{"formula": "clean tungsten (110) surface", "case": "reaction C4H10N* + H2O → BuNH2 + OH* at a full inhibitor layer of butylamine (bound by BuNH2 → C4H10N* + ½ H2; 6.1 per nm²), 1.48 nm² periodic slab model", "xc": "r2SCAN+rVV10", "remark": "this method missed its lab check on layers' densities and losses", "activation energy E_a referenced to the adsorbed state [eV]": 0.59, "saddle-point energy relative to the isolated reactants [eV]": 0.48, "ΔE_rxn (separated reactants → separated products) [eV]": 0.20}
{"formula": "β-Si3N4(0001) surface terminated with 6.0 Si-H and 6.0 NH groups per nm²", "case": "reaction N-H* + Ru(tmm)(CO)3 → N-Ru(CO)3(tmm·H)* (Ru(tmm)(CO)3 = tricarbonyl(trimethylenemethane)ruthenium), 1.50 nm² periodic slab model", "xc": "r2SCAN+rVV10", "remark": "this method missed its lab check on barriers", "activation energy E_a referenced to the adsorbed state [eV]": 2.89, "saddle-point energy relative to the isolated reactants [eV]": 2.36}
{"formula": "hydroxylated (-111) surface of monoclinic HfO2 with terminal and bridging OH coverages of 2.3 and 2.3 nm⁻², respectively", "case": "reaction MoCl5 → MoCl4* + Cl*, 1.31 nm² periodic slab model", "xc": "rev-vdW-DF2//r2SCAN+rVV10", "remark": "r2SCAN+rVV10 missed its lab check on barriers; a higher saddle may lie on the way; an unconfirmed saddle; includes a rearrangement of the surface; other bonds change too; the saddle covers only part of the step; the saddle may be that of another motion", "activation energy E_a referenced to the adsorbed state [eV]": 0.31}
{"formula": "bare (100) face of TiN", "case": "reaction C4H11O3Si* + H2 → Si(nBu)(OH)3 + H* at a full inhibitor layer of butyltrihydroxysilane (bound by Si(nBu)(OH)3 → SiC4H11O3* + ½ H2; 5.6 per nm²), 1.78 nm² periodic slab model", "xc": "RPBE//r2SCAN+rVV10", "remark": "r2SCAN+rVV10 missed its lab check on layers' densities and losses; a higher saddle may lie on the way", "activation energy E_a referenced to the adsorbed state [eV]": 3.08, "saddle-point energy relative to the isolated reactants [eV]": 3.08}
{"formula": "α-cristobalite SiO2(101) with 4.9 single silanols per nm²", "case": "reaction Ru(PhEt)(Et-chd) → Ru(PhEt)* + Et-chd (with further changes of bonds; Ru(PhEt)(Et-chd) = (1-ethyl-1,4-cyclohexadiene)(ethylbenzene)ruthenium), 1.63 nm² cell", "xc": "r2SCAN+rVV10", "remark": "this method missed its lab check on barriers; a lower path may exist; other bonds change too; the saddle covers only part of the step; the saddle may be that of another motion", "activation energy E_a referenced to the adsorbed state [eV]": 1.85, "saddle-point energy relative to the isolated reactants [eV]": 0.84}
{"formula": "Si(100)(2×1) saturated with one OH/H pair per dimer (all OH on one side of the row)", "case": "reaction O-H* + RuCp2 → O-Ru(C5H5)* + CpH (RuCp2 = bis(cyclopentadienyl)ruthenium), 1.18 nm² periodic slab model", "xc": "HSE06-D3(BJ)//r2SCAN+rVV10", "remark": "r2SCAN+rVV10 missed its lab check on barriers", "activation energy E_a referenced to the adsorbed state [eV]": 2.39, "saddle-point energy relative to the isolated reactants [eV]": 1.51}
{"formula": "amorphous Al2O3 with 7.2×10¹⁴ OH/cm²", "case": "reaction GeCl4 → GeCl3* + Cl* (with one of the surface's OH pulled off it and onto the Ge, so that the unit has no bond to the surface), 1.11 nm² periodic slab model", "xc": "rev-vdW-DF2//r2SCAN+rVV10", "remark": "r2SCAN+rVV10 missed its lab check on barriers; a lower path may exist; includes a surface proton's move; one patch of a glass that a learned potential made; the saddle may be that of another motion; the slab has a lower form", "activation energy E_a referenced to the adsorbed state [eV]": 0.82}
{"formula": "H-covered Si0.5Ge0.5(100)-(2×1) in which both atoms of every dimer carry one H each", "case": "reaction Si3H8 → SiH(SiH3)2* + H* (opening one of the surface's Si-Ge bonds), 1.22 nm² periodic slab model", "xc": "optB88-vdW//r2SCAN+rVV10", "remark": "r2SCAN+rVV10 missed its lab check on barriers; one random arrangement of the alloy", "activation energy E_a referenced to the adsorbed state [eV]": 1.88, "saddle-point energy relative to the isolated reactants [eV]": 1.29}
{"formula": "clean cobalt (0001) surface", "case": "reaction RuCpEt(CO)2 → C9H9O2Ru* + H* (by C-H scission; RuCpEt(CO)2 = dicarbonyl(cyclopentadienyl)(ethyl)ruthenium), 0.84 nm² periodic slab model", "xc": "RPBE//r2SCAN+rVV10", "remark": "r2SCAN+rVV10 missed its lab check on barriers", "activation energy E_a referenced to the adsorbed state [eV]": 0.42, "saddle-point energy relative to the isolated reactants [eV]": 0.85}